We ran transition-state theory on rev-vdW-DF2//r2SCAN+rVV10 on the reaction Si-H* + MoCl5 → Si-Cl* + MoHCl4 on Si(100)-(2×1), with one H on each dimer atom (1.18 nm² cell, gas at 10 Pa) (remark: this method missed its lab check on sticking probabilities) and found that its lg(r<sub>net</sub> / s⁻¹) per site, competing pathways excluded, T = 150 °C is -0.5, its lg(r<sub>net</sub> / s⁻¹) per site, competing pathways excluded, T = 250 °C is -0.5, its lg(r<sub>net</sub> / s⁻¹) per site, competing pathways excluded, T = 350 °C is -0.5 and its lg(r<sub>net</sub> / s⁻¹) per site, competing pathways excluded, T = 450 °C is -0.5. We ran scalar-relativistic r2SCAN on a free pair of neutral manganese and zinc atoms (lowest electronic state found) and found that its E(HOMO) at a distance of 0.25 Å is -6.66 eV, its E(HOMO) at a distance of 0.3 Å is -4.27 eV, its E(HOMO) at a distance of 0.35 Å is -4.89 eV, its E(HOMO) at a distance of 0.4 Å is -4.34 eV, its E(HOMO) at a distance of 0.45 Å is -5.35 eV and its E(HOMO) at a distance of 0.5 Å is -4.21 eV.